Simulation summary

r2SCAN predicts that a Ga atom (neighbours O at 1.83, 1.83, 1.84 and 1.85 Å; nearest metal In at 3.04 Å; 4.77 Å from the defect) at an O vacancy (charge +1; the missing O was bonded to 1 Ga and 2 Zn; nearest metals Ga at 1.6 Å, Zn at 1.9 Å, Ga at 3.0 Å, Zn at 3.2 Å and Ga at 3.7 Å) in a-InGaZnO4 at a low density of 5.53 g/cm³ (remark: not checked against measurements; a learned potential made the glass; this method's Ga and In couplings were 30 to 70% too small in two measured radicals; the isotropic part lacks core polarization; this form is never the stable one in HSE06) has an a_iso for ⁶⁹Ga of 24.3 MHz, a ⁶⁹Ga principal HFCC (smallest in magnitude) of 22.7 MHz, a principal value of A(⁶⁹Ga) with the second-largest magnitude of 22.8 MHz and a ⁶⁹Ga HFC tensor principal value of greatest magnitude of 27.5 MHz.